monoclinic Ca3Pd2Au7 [C2/m, monoclinic], strontium on the calcium site (20-fold site), on 1 of 9 sublattice sites by r2SCAN -> substitution energy E_sub -0.2 eV
orthorhombic NpAl4 [Imma, orthorhombic], (100) facet, 8.8 Å thick film by PBEsol+D3(BJ) (remark: not the ground state; doubtful: it includes the strain energy of another functional's geometry) -> surface formation energy 2.0 J/m2
Al2BAs3 [Imm2], (010) surface, 11.4 Å film by HISS+SOC -> calculated bandgap 1.5 eV
tetragonal La4GeAs2 [I-42d, tetragonal], antimony on the arsenic site, on 1 of 8 sublattice sites by r2SCAN -> near-Fermi-level density of states (DOS, window half-width ≈ 0.4 eV) 0.804 states/eV per atom
Cs4Au4I7Br5 [Cmm2] by WC -> reciprocal of the direction-averaged inverse hole effective mass 0.116 m₀
orthorhombic Ti2OF5 [Imm2, orthorhombic], vanadium on the titanium site, on 1 of 8 sublattice sites by r2SCAN (remark: doubtful: two programs disagree under PBEsol) -> highest spin moment of any atom 1.839 μB
monoclinic SbSeO [C2, monoclinic], nanosheet, number of layers: 2 by PBEsol -> electron affinity χ 3.6 eV
tetragonal Mg4Au5Al [P4/mmm, tetragonal], (101) facet, 12.7 Å thick film by HISS (remark: doubtful) -> near-Fermi-level density of states (DOS, window half-width ≈ 0.2 eV) 0.243 states/eV per atom
cubic ordered Mg0.5Zn0.5Sc2Se4 [F-43m, cubic] by PBEsol -> polycrystalline longitudinal elastic wave velocity vl 4.583 km/s, aggregate shear-wave velocity VS 2.217 km/s, θD^el 257.9 K
tetragonal Ge2C [I-4m2, tetragonal], (100) facet, 3.5 Å thick film by r2SCAN -> surface formation energy 1.1 J/m2
tetragonal Zr2IrCo [P4/mmm, tetragonal], scandium on the zirconium site, on 1 of 16 sublattice sites by PET-OMat-S (machine-learned potential) (remark: not the ground state) -> substitution energy E_sub -0.3 eV
monoclinic TiV5Co5Ir [Cm, monoclinic] by PET-OMat-S (machine-learned potential) -> formation energy from the elements -0.2 eV atom⁻¹
tetragonal Ti5Sb3 [I4/mcm, tetragonal] by MS-B86bl (remark: doubtful: it includes the strain energy of another functional's geometry) -> formation energy from the elements -0.5 eV atom⁻¹
rhombohedral Au4Zn [R-3m, rhombohedral] by r2SCAN+SOC -> near-Fermi-level density of states (DOS, window half-width ≈ 0.2 eV) 0.289 states/eV per atom
tetragonal Ti4Pd5Zn [P4/mmm, tetragonal] by r2SCAN -> lattice parameter a 2.831 Å, unit cell dimension c 18.75 Å
trigonal Sn2AsTe [P-3m1, trigonal], phosphorus on the tellurium site (site 2 of 2), on 1 of 9 sublattice sites by HSE03 -> near-Fermi-level density of states (DOS, window half-width ≈ 0.4 eV) 0.415 states/eV per atom